crystal; space group; functional; formation energy from the elements [eV per atom]; experimental value
orthorhombic Zr₄BeN₂; #63; r²SCAN; -1.24; -
tetragonal Hg₇Cd₂₄RuTe₃₂; #111; r2SCAN+rVV10; -0.39; -
tetragonal Pb₁₆Ti₁₅GeO₄₈; #139; r2SCANh; -2.46; -
cubic TiSb (titanium monoantimonide); #225; r²SCAN; -0.40; TiSb (P63/mmc): formation enthalpy -140.6 kJ/mol, or -0.7286 eV/atom (combustion calorimetry)